{"compound": "a-WO3", "system": "reaction W-O + HCl → W-Cl + H-O of one molecule with one W-O bond, at one 1.76 Å bond picked for a low product, with the attacked W bonded to 5 O, and the leaving O to 2 W at an angle of 126° to the bond, before the molecule comes", "method": "r2SCAN+rVV10", "remark": "a learned potential made the glass; its cells are open ones, with large voids", "Bader atomic charge Q of the attacked tungsten centre [e]": 2.94, "Bader charge of the leaving oxygen [e]": -1.01}